With PET-OMat-S (machine-learned potential), we obtain for NiCo3Zr2Si4 (P-4m2) a minimum optical phonon frequency ω_min at the Γ point (imaginary modes negative) of 109.0 cm-1.
With PET-MAD-S 1.6 (machine-learned potential), we obtain for Al5AuMoTa (Pmm2) a minimum optical phonon frequency ω_min at the Γ point (imaginary modes negative) of 82.53 cm-1.
Calculations on K2AgCoCl6 (P-3m1) with PBEsol yield a minimum optical phonon frequency ω_min at the Γ point (imaginary modes negative) of 21.98 cm-1.
Calculations on Cu3PdPt (Imm2) with EAM (force field) yield a minimum optical phonon frequency ω_min at the Γ point (imaginary modes negative) of 61.37 cm-1.
Calculations on Cu3PtTi4 (Pmm2) with PET-OMat-S (machine-learned potential) yield a minimum optical phonon frequency ω_min at the Γ point (imaginary modes negative) of 85.44 cm-1.
With HSE06+D3(BJ), we obtain for C4H10N2O4 (P212121) a minimum optical phonon frequency ω_min at the Γ point (imaginary modes negative) of 55.73 cm-1.
With MACE-MPA-0 (machine-learned potential), we obtain for Ge7Si2C3 (Cm) a minimum optical phonon frequency ω_min at the Γ point (imaginary modes negative) of 77.31 cm-1.
With PBEsol, we obtain for ZnSiPBi (Cc) a minimum optical phonon frequency ω_min at the Γ point (imaginary modes negative) of 47.44 cm-1.
Calculations on InIrNbLi (F-43m) with PET-OMAD-S (machine-learned potential) yield a minimum optical phonon frequency ω_min at the Γ point (imaginary modes negative) of 161.2 cm-1.
Calculations on SrCu2SiTe4 (I222) with PBEsol (remark: doubtful: it relaxed to a cell whose proportions differ from the given one's by over 8%) yield a minimum optical phonon frequency ω_min at the Γ point (imaginary modes negative) of -59.43 cm-1.
Calculations on InAlGa4N6 (Cmmm) (uniaxially strained by -1.6% along [001]) with r²SCAN yield a minimum optical phonon frequency ω_min at the Γ point (imaginary modes negative) of 60.38 cm-1.
With PBEsol, we obtain for CuZr3N (Cmcm) a minimum optical phonon frequency ω_min at the Γ point (imaginary modes negative) of 90.85 cm-1.
Calculations on VHf6Sb2 (P-62m) with MACE-MPA-0 (machine-learned potential) yield a minimum optical phonon frequency ω_min at the Γ point (imaginary modes negative) of 61.37 cm-1.
Calculations on Ti2ZrCr2CP4 (Imm2) with PET-OMat-S (machine-learned potential) yield a minimum optical phonon frequency ω_min at the Γ point (imaginary modes negative) of -79.75 cm-1.
Calculations on Pt5Mo3 (P4/mmm) with PET-OMat-S (machine-learned potential) yield a minimum optical phonon frequency ω_min at the Γ point (imaginary modes negative) of 42.91 cm-1.
With MACE-MPA-0 (machine-learned potential), we obtain for BaSr2CaSb2O (I4mm) a minimum optical phonon frequency ω_min at the Γ point (imaginary modes negative) of 50.40 cm-1.
With MACE-MPA-0 (machine-learned potential), we obtain for InCu2O4 (I41/a) a minimum optical phonon frequency ω_min at the Γ point (imaginary modes negative) of 106.4 cm-1.
Calculations on RuCaO3 (P63/mmc) with SevenNet-l3i5 (machine-learned potential) yield a minimum optical phonon frequency ω_min at the Γ point (imaginary modes negative) of -233.7 cm-1.
With MACE-MPA-0 (machine-learned potential), we obtain for IrCu6 (R-3m) a minimum optical phonon frequency ω_min at the Γ point (imaginary modes negative) of 80.15 cm-1.
With PBEsol, we obtain for TiZnBr6 (Fm-3m) a minimum optical phonon frequency ω_min at the Γ point (imaginary modes negative) of -53.51 cm-1.
Calculations on Li2Ba2AsBi (P-6m2) with PBEsol yield a minimum optical phonon frequency ω_min at the Γ point (imaginary modes negative) of 60.82 cm-1.
Calculations on PtNiCo2Hf4 (Pmm2) with PET-OMat-S (machine-learned potential) yield a minimum optical phonon frequency ω_min at the Γ point (imaginary modes negative) of 27.47 cm-1.
Calculations on C6H16Cu2N2O12 (P-1) (P = 1 GPa) with r²SCAN+D3(BJ) yield a minimum optical phonon frequency ω_min at the Γ point (imaginary modes negative) of 64.44 cm-1.
Calculations on Ag3Ni4 (I4/mmm) with EAM (force field) yield a minimum optical phonon frequency ω_min at the Γ point (imaginary modes negative) of 62.41 cm-1.